DFT results

| Formula | Symmetry | Case | observed | Theory | Remark | Surface energy γ [J m-2] |
|---|---|---|---|---|---|---|
| LaFeSi | P4/nmm | (100) surface, 8.1 Å film | - | DFT (PBEsol) | doubtful | 1.54 |
| griceite (lithium fluoride) | - | (001) face, 10.0 Å film | LiF (Fm-3m): surface energy 0.34 J/m² (experimental) | PBE+D3(BJ) | doubtful: it includes the strain energy of another functional's geometry | 0.60 |
| rutile-type palladium(II) fluoride | - | (001) face, 8.7 Å film | - | DFT (LDA) | doubtful: it includes the strain energy of another functional's geometry | 0.79 |
| tetragonal hafnia | - | (100) face, 5.3 Å film | - | RPBE | doubtful: it includes the strain energy of another functional's geometry | 1.41 |
| Sr2MoRuO6 | I4/m | (100) surface, 8.4 Å film | - | MACE-MPA-0 (machine-learned potential) | - | 1.07 |
| orthorhombic NbMo | Cmmm | (010) face, 13.8 Å film | - | PET-OMat-S (machine-learned potential) | - | 2.38 |
| trigonal Au₂Cu | P3̄m1 | (0001) face, 6.6 Å film | - | EAM (force field) | - | 1.01 |
| orthorhombic ZrTiN | Pmn2₁ | (100) face, 6.3 Å film | - | DFT (PBEsol) | doubtful: it includes the strain energy of another functional's geometry | 2.54 |
| θ-Al₂Cu | I4/mcm | (101) face, 7.5 Å film | - | DFT (r2SCAN) | - | 1.22 |
| monoclinic Mg₅ZnO₆ | C2/m | (100) face, 19.2 Å film | - | MACE-MPA-0+D3(BJ) (machine-learned potential) | - | 1.17 |
| orthorhombic W₃GeSi₅ | Imm2 | (010) face, 14.6 Å film | - | DFT (PBE) | - | 2.71 |
| vacancy-ordered double perovskite Cs2SnBr6 | Fm-3m | (111) surface, 12.5 Å film | - | DFT (r2SCAN) | - | 0.08 |
| Na2HgO2 | I4/mmm | (110) surface, 9.8 Å film | - | DFT (PBEsol) | doubtful: it includes the strain energy of another functional's geometry | 0.29 |
| orthorhombic silver indium sulfide (AgInS₂) | Pna2₁ | (010) face, 12.3 Å film | - | DFT (r2SCAN) | - | 0.42 |
| trigonal Pt₂Ni | P3̄m1 | (0001) face, 12.9 Å film | - | EAM (force field) | - | 2.46 |
| rhombohedral ordered In₀.₄Al₀.₆As₀.₈Sb₀.₂ | R3m | (112̄0) face, 4.2 Å film | - | DFT (LDA) | doubtful: it includes the strain energy of another functional's geometry | 0.63 |
| InGa4P3As2 | R3m | (11-20) surface, 4.0 Å film | - | DFT (PBE) | doubtful: it includes the strain energy of another functional's geometry | 0.48 |
| CsCl-type ScAl | - | (110) face, 16.6 Å film | - | WC | doubtful: it includes the strain energy of another functional's geometry | 1.44 |
| C54 TiSi2 | Fddd | (010) surface, 8.2 Å film | - | DFT (LDA) | doubtful: it includes the strain energy of another functional's geometry | 2.34 |
| tetragonal RhCuAl₄ | I422 | (100) face, 12.0 Å film | - | DFT (PBE) | doubtful: it includes the strain energy of another functional's geometry | 1.55 |
| hexagonal ordered Ta₀.₅Nb₀.₅C | P6̄m2 | (112̄0) face, 9.3 Å film | - | DFT (PBE) | - | 3.36 |
| ZrTa2C3 | Immm | (001) surface, 9.6 Å film | - | PET-OMAD-S (machine-learned potential) | - | 4.11 |
| cubic gold (Au) | Fm3̄m | (111) face, 4.7 Å film | Au (Fm-3m): mean surface energy 1.35 J/m² | revPBE | - | 0.84 |
| InGaS3 | R32 | (10-10) surface, 3.7 Å film | - | DFT (PBE) | - | 0.00 |